Simulation summary

formula  space group  system  theory  remark  result
Y2Hf2O5Se2  I4/mmm  under an applied pressure of 4 GPa  mBJ  -  direction-averaged hole mass m_h (harmonic mean) 0.649 m₀
WMoTe4  P-6m2  -  LDA  doubtful  direction-averaged hole mass m_h (harmonic mean) 1.426 m₀
Ge2NF  Aem2  -  rev-vdW-DF2  doubtful  direction-averaged hole mass m_h (harmonic mean) 0.651 m₀
MgLaYO4  I4mm  -  r²SCAN  doubtful  direction-averaged hole mass m_h (harmonic mean) 1.714 m₀
Sn4PbSTe4  R3m  -  GGA-PBE  doubtful: the gap is so narrow that the bands may be inverted  direction-averaged hole mass m_h (harmonic mean) 0.090 m₀
Ta3NbO10  Pm  -  LDA  doubtful  direction-averaged hole mass m_h (harmonic mean) 4.950 m₀
Pb2STe  Pmm2  -1.5% biaxial strain in the (100) plane  r²SCAN  doubtful  direction-averaged hole mass m_h (harmonic mean) 0.228 m₀
wurtzite AlN  P63mc  +0.5% uniaxial strain along [0001]  GGA-PBEsol  -  direction-averaged hole mass m_h (harmonic mean) 0.654 m₀; ΔE vs. the undeformed cell 0.239 meV/atom; axial stress under uniaxial loading (tensile positive) 1.575 GPa
Cd2SnGeO6  R3  -  r²SCAN  -  direction-averaged hole mass m_h (harmonic mean) 2.035 m₀
In2SeS  P-3m1  -  PBE+D3(BJ)  -  direction-averaged hole mass m_h (harmonic mean) 0.185 m₀; polycrystalline shear modulus in the Voigt-Reuss-Hill approximation 15.12 GPa; Hill-averaged Young's modulus 38.53 GPa; second-order elastic constant C11 67.24 GPa; second-order elastic constant C12 22.40 GPa
GeHf2O6  C222  biaxial ε_∥ = +2%, (100) plane  PW91  doubtful  direction-averaged hole mass m_h (harmonic mean) 2.829 m₀
Pb2ZrTiO6  P4/mmm  -  GGA-PBEsol  -  direction-averaged hole mass m_h (harmonic mean) 0.433 m₀